Computed values

The etch step *AlBr + *Br → AlBr2(g) (the Al is an adatom, and takes Br from the terrace) on RuAl(110) with 4.0 Br per nm² on its terrace (1.00 nm² cell) was studied in r2SCAN+rVV10 (remark: other bonds change too; r2SCAN+rVV10's magnetism here may be an artefact; the saddle may be that of another motion), where its Al-Br distance at the transition state (a bond that the reaction forms) equals 2.27 Å, its Ru-Br distance at the transition state (a bond that the reaction breaks, shorter of two) equals 5.29 Å, its Ru-Br distance at the transition state (a bond that the reaction breaks, longer of two) equals 5.34 Å and its lower bound on the transition state's imaginary frequency equals 42 cm-1.